PBE0-D3(BJ)//ωB97X-D3(BJ) run on gas-phase EI fragmentation pathway SiHFCl + e⁻ → SiHF + Cl⁺ + 2e⁻ (remark: not checked against measurements) finished: thermochemical threshold E_th(0 K) = 16.54 eV
DD-r2SCAN run on wurtzite zinc(II) oxide (space group P63mc, #186), oxygen vacancy (V(O)), ground-state structure at each charge state q (remark: not checked against measurements) finished: defect relaxation volume for q = 0 = -8.4 Å³, biaxial strain coefficient of the formation energy, (001) plane, tensile strain positive, charge state q = 0 = 88 meV/%, dE_f/dε (uniaxial stress ∥ [100], tensile ε > 0, q = 0) = 24 meV/%
CCSD(T)//ωB97X-D3(BJ) run on the gas-phase dissociative ionization e⁻ + BH2(OiPr) → BH2⁺ + OiPr + 2 e⁻ (remark: not checked against measurements) finished: thermochemical threshold E_th(0 K) = 14.32 eV
r2SCAN ΔSCF run on amorphous In2O3, In atom (with a share of the trapped electrons; neighbours O at 2.08, 2.13, 2.17 and 2.59 Å; nearest metal In at 2.89 Å; 1.43 Å from the defect) at an O vacancy holding one H (charge -1; as H on metal; the missing O was bonded to 3 In; nearest metals In at 1.4 Å, In at 1.9 Å, In at 2.3 Å, In at 3.1 Å and In at 3.8 Å) (remark: not checked against measurements; a learned potential made the glass; metals trap two of the electrons, and in HSE06 such forms are almost never as stable as charge +1; without the cell's charged background, about 0.2 eV higher per unit of positive charge) finished: In 3d core-level binding energy shift relative to the In average in the defect-free film = -0.07 eV
PBEsol run on H-capped (001) face of silicon with 2×1 periodicity, band of the Si-H stretch of SiH2 bonded to two Si (4 modes per cell) at the reacting site before the step H* + H* → H2(g) (with both atoms from the first of two neighbouring top atoms that aren't dimerised (SiH-H and SiH-H); each site atom also has an outer H), 2.4 nm² per periodic cell finished: mean internuclear distance r of the bonds taking part in the stretch = 1.505 Å
harmonic transition-state theory on optB88-vdW//rev-vdW-DF2 run on dissociation of adsorbed H2 into 2 adsorbed H atoms on Ir(111) (remark: the same calculation in rev-vdW-DF2 missed its lab check on barriers; a stray imaginary mode, so a lower structure may lie near; the saddle is mainly another motion than the bond's breaking) finished: log10(k_1/s⁻¹), forward step, T = 200 °C = 10.6, log10(k_1/s⁻¹), forward step, T = 300 °C = 10.7, log10(k_1/s⁻¹), forward step, T = 400 °C = 10.8, log10 of the reverse reaction rate per site in s⁻¹ at unit coverages and 300 °C = 6.5, common logarithm of the reaction probability per molecule striking the surface from the gas at 300 °C = -0.4
ωB97M-V/C-PCM//B3LYP-D4 run on HF2⁻-induced splitting of Hf(OH)3-OHf(OH)3 (HfO2 model cluster) at its Hf–O bond under aqueous conditions, 2 additional explicit H₂O, etchant at 1 mol L⁻¹, path starting with binding of the new group at the metal center (remark: this method missed its lab check; the metal has fewer neighbors than in many solids, so may react far more easily than its film; the metal may hold too few waters; ωB97M-V's barriers on metals are below measured ones; forms with a further bridge, which can be much lower, were left out) finished: maximum Gibbs energy rise from the reactants or any minimum to a later transition state at 25 °C = 73.6 kJ/mol, log10 of the pseudo-first-order Eyring rate constant per bond in s⁻¹ at 25 °C and 1 mol/L etchant = -0.1
optB88-vdW//rev-vdW-DF2 run on surface-bound CH3OH on silicon-terminated tetragonal WSi2(112) (remark: the same calculation in rev-vdW-DF2 missed its lab check on binding energies) finished: harmonic Gibbs free energy of adsorption at 10 Pa and 200 °C = 0.48 eV, harmonic Gibbs free energy of adsorption at 10 Pa and 300 °C = 0.72 eV, harmonic Gibbs free energy of adsorption at 10 Pa and 400 °C = 0.95 eV
r2SCAN+rVV10//rev-vdW-DF2 run on the reaction N2H4* → NH2NH* + H* on Mo(110) precovered with 1.7 PhEt per nm², 1.75 nm² cell, PhEt: ethylbenzene (remark: not checked against measurements; the search may have missed a lower arrangement of the layer) finished: reaction energy with each species adsorbed separately = -1.59 eV
r2SCAN run on amorphous In-Zn mixed oxide with a molar In-to-Zn ratio of 1:3, 12 O atoms (those within 4 Å of the defect) at an O vacancy (charge 0; the missing O was bonded to 2 In and 2 Zn; nearest metals In at 1.4 Å, Zn at 2.1 Å, In at 2.7 Å, Zn at 3.2 Å and Zn at 3.3 Å) (remark: not checked against measurements; a learned potential made the glass; includes a lasting rearrangement of the glass) finished: mean initial-state O 1s core-level shift (CLS) in binding energy vs. the same atoms without the defect = 0.10 eV
scalar-relativistic LDA run on an isolated pair of neutral Ar and Kr atoms, lowest electronic state found, head-on collision, by centre-of-mass energy (remark: the same calculation in r2SCAN missed its lab check on noble gases' repulsion below 80 eV) finished: r_min(E = 1 eV) = 2.468 Å, r_min(E = 3 eV) = 2.173 Å, r_min(E = 10 eV) = 1.810 Å, r_min(E = 30 eV) = 1.443 Å, r_min(E = 100 eV) = 1.075 Å, r_min(E = 300 eV) = 0.792 Å
rev-vdW-DF2 run on α-cristobalite SiO2(101) surface with 4.9 single silanol groups per nm², band of the bend of OH bonded to Si (mixed with the rock of CH3 bonded to C; the highest in wavenumber of 3 such; one mode per cell) at the reacting site after the step O-H* + Mo(NtBu)2(NMe2)2 → O-Mo(NtBu)2(NMe2)* + HNMe2, 1.6 nm² per periodic cell (remark: such values missed their lab check in r2SCAN+rVV10; the product may have lower forms) finished: harmonic vibrational frequency = 1024 cm-1